Simulation summary

We ran r²SCAN+rVV10 on the reaction H* + H* → H2(g) (recombinative desorption) at two bonded surface atoms (Al-H and As-H) on otherwise bare GaAs(110) (slab model with a 1.35 nm² lateral cell) and found that its Bader partial charge of the reacting arsenic atom at the transition state is -0.62 e and its Bader partial charge of the reacting aluminum atom at the transition state is 2.08 e.